Calculated properties

[r²SCAN] Pt5Al3 (space group Pbam), (100) surface, ending in Pt over Al: surface energy = 1.87 J/m^2